DFT results

Ba5Ce4O15Zr in C2/m; phonons at Γ and the response to a field (r2SCAN); low-frequency dielectric constant used as input to AMSET 33.5; effective phonon energy for polar optical scattering 57 meV
AlCd2CuTe4 in I-42m; phonons at Γ and the response to a field (r2SCAN+rVV10); low-frequency dielectric constant used as input to AMSET 10.5; effective phonon energy for polar optical scattering 21 meV